DFT results

Formula	Space group	Case	Theory	Remark	Electron effective mass m* [mₑ]	measured
C2H6O2S	Cmcm	-	MGGAC	-	0.67	-
Ga1 H1 Si1 Sr1	P3m1	+2.4% equibiaxial strain in (10-10)	rev-vdW-DF2	-	0.26	-
PbCO3 (lead carbonate)	Pmmn	-	r2SCAN+rVV10	-	1.54	-
Sc2S3 (scandium(III) sulfide)	Fddd	-1.2% equibiaxial strain in (001)	r2SCAN+D3(BJ)	doubtful	0.44	-
F3 H1 Li4	Pm-3m	+1.5% strain along [111], no Poisson relaxation	WC	-	1.20	-
Cu2GaAlO4	P-3m1	-0.8% biaxial strain in the (0001) plane	GGA-PBEsol	-	0.54	-
C2 F2 O4 Xe1	C2/m	-4.5% equibiaxial strain in (100)	rVV10	-	2.53	-
Ag4 Br1 Cl2 I1	Ama2	-	r²SCAN	-	0.27	-
alpha-vanadium pentoxide	Pmmn	+1.5% [001]/[010] shear strain	GGA-PBEsol	-	2.68	-
Al1 B1 Ga4 N6	P3m1	-	r²SCAN	-	0.24	-
SiO2 (silica)	P2_1	+1.5% [100]/[010] shear strain	MS0	-	0.56	SiO2 (amorphous): electron mass 0.5 m_e (film, tunnelling effective mass, thermally grown thin oxide, Fowler-Nordheim tunnelling)
Hf4 S9 Se1 Sn1	P3m1	P = 4 GPa	TASK	-	0.54	-
La3Al15Zr5O37	Cc	-	r2SCAN+D3(BJ)	doubtful: the cell isn't fully relaxed	5.55	-
tetragonal perovskite strontium hafnate	-	+1.5% uniaxial strain parallel to [110]	GGA-PBEsol	-	0.62	-
C9H5N	P-1	P = 3 GPa	rVV10	doubtful	3.00	-
FeGa3 (iron trigallide)	P4_2/mnm	-	LDA	-	0.95	-
WMoSSe3	Pm	-	GFN1-xTB (tight binding)	doubtful: it relaxed to a cell whose proportions differ from the given one's by over 8%	0.82	-
Al2 As2 Ga1 P1	Imm2	+6.75% [100]/[001] shear strain	r2SCAN+D4	doubtful: the differences between the cells may be largely numerical noise or rounding	0.33	-
As1 Fe1 O6 Sr2	I4/m	ferromagnetic order	HLE17	-	0.58	-
Cu6V2S4TeSe3	Cm	+0.5% biaxial strain in the (001) plane	r²SCAN	doubtful	1.60	-
Al2 Ga1 In2 Sb5	I-4m2	-	mBEEF	-	0.04	-
Cd1 I6 K2 Sn1	R3	+2% (0001) biaxial strain, out-of-plane dimension fixed	GLLB-SC	-	0.39	-
Au3 Cs1 K2 Sb2	R-3m	-	GGA-PBEsol	-	0.18	-
SrZrO3	Pnma	-	GLLB-SC	-	0.79	-